{"formula": "MgO5Zr2", "sg": "Cmcm", "case": "temperature: 600", "xc": "hybrid DFT (HSE06)", "lattice thermal conductivity along c at 600 K by the Boltzmann equation in HSE06 [W/(m K)]": 4.86}